Simulation summary

r²SCAN+rVV10 predicts that Ca8Mn15GeSb16 in No. 8 has a crystallographic density D_x of 5.04 g cm⁻³, a signed distance to the hull of all other phases (positive above) of 33 meV atom⁻¹ and a cohesive energy E_c of 3.55 eV atom⁻¹.

spin-polarised G0W0@r²SCAN (with PBEsol+U's spin-orbit coupling added) predicts that CoMn2O4 in No. 141 (start: r²SCAN) has a spin–orbit-corrected G₀W₀(r²SCAN) bandgap of 1.77 eV, an exchange splitting of the conduction band edge from G0W0 on top of r2SCAN including spin-orbit coupling of 0.00 eV and a r2SCAN+G0W0+SOC separation between the conduction band edge and the lowest unoccupied d state of 0.00 eV.

r²SCAN, against HSE06's band edges predicts that interstitial Cl in dolomite-type SrSn(BO3)2 in R-3 has an E_C − E_D of 3.51 eV, a depth of the deepest CTL from the closest band edge of 2.26 eV and an acceptor ionization energy ΔE_A from the valence band edge of 2.26 eV.

r²SCAN+rVV10 predicts that SrNi2Ge in P63/mmc has a crystallographic density D_x of 6.14 g cm⁻³, a signed distance to the hull of all other phases (positive above) of 5 meV atom⁻¹, a cohesive energy E_c of 4.36 eV atom⁻¹ and a density of states at the Fermi level of 0.55 per eV per atom.

r²SCANh gives Hg4Te2SeS in No. 121 a crystallographic density D_x of 7.77 g cm⁻³ and a signed distance to the hull of all other phases (positive above) of 30 meV atom⁻¹.

LDA gives the Sc4HfN5 (105) surface in No. 71 a surface energy per unit area of 1.6 J/m².

the study of a defect (r²SCAN+rVV10, against HSE06's band edges) predicts that hydrogen at an interstitial site in Cd2Sn2SbAs3 in No. 5 has a defect formation energy E_f (E_F at midgap, most favorable chemical potentials) of 1.13 eV.

r²SCAN gives Er3Fe4Ge4 in No. 71 (remark: 4f moments left out) a net magnetic moment μ of 0.0 μ_B/atom.

r²SCAN gives MnNi4Zn3 in No. 166 a B_0 of 164 GPa.

revTPSS gives Ta2Rh5Ge in No. 55 a calculated VBM–CBM gap of 0.0 eV.

r²SCAN+rVV10 predicts that La3YO6 in Ia-3 has a crystallographic density D_x of 5.75 g cm⁻³, a signed distance to the hull of all other phases (positive above) of 38 meV atom⁻¹ and a cohesive energy E_c of 7.16 eV atom⁻¹.

r²SCAN predicts that MnSnSb2O8 in No. 65 has a maximum local moment m_max of 4.06 μ_B, a spontaneous magnetization of 0.00 T, an absolute spin polarisation at the Fermi level of 0.00 % and a min(E_non-FM) − E_FM of -10 meV per magnetic atom.